DFT results

- Mg2BrI3 (Pm): DFT (LDA) (remark: without LO-TO splitting) highest zone-center phonon frequency 286 cm⁻¹
- NiAuIn2 (P-3m1, #164): PET-OMat-S (machine-learned potential) (remark: without LO-TO splitting) highest zone-center phonon frequency 196 cm⁻¹
- Pd4AgO8 (C2/m, #12): MACE-MPA-0 (machine-learned potential) (remark: without LO-TO splitting) highest zone-center phonon frequency 505 cm⁻¹
- Au5Ag6Cu (Immm): DFT-PBEsol (remark: without LO-TO splitting) highest zone-center phonon frequency 169 cm⁻¹
- Mg2CdHgSe4 (Cm, #8): DFT-PBEsol (remark: without LO-TO splitting) highest zone-center phonon frequency 287 cm⁻¹
- HfPtS4 (C2/m): PET-MAD-S 1.6+D3(BJ) (machine-learned potential) (remark: without LO-TO splitting) highest zone-center phonon frequency 344 cm⁻¹
- SrTe3 (P-421m): DFT-PBEsol (remark: without LO-TO splitting) highest zone-center phonon frequency 157 cm⁻¹
- LaY4Al5 (P4/mmm, #123): DFT-PBEsol (remark: without LO-TO splitting) highest zone-center phonon frequency 236 cm⁻¹